Calculated properties

crystal; case; functional; remark; log10 of the backward rate constant in s⁻¹ (300 °C, per site at unit coverages); log10 of the reaction probability per collision from the gas (300 °C, if the layer doesn't block it)
cleavage of SiHCl3* into SiHCl2* + Cl* on a tetragonal MoSi2(112) slab terminated by Si and pre-covered by 4.0 N(CH3)2 per nm²; supercell area of 1.24 nm²; harmonic transition-state theory on RPBE//rev-vdW-DF2; the barrier may be too low, as DFT didn't follow the whole path; 11.2; -16.5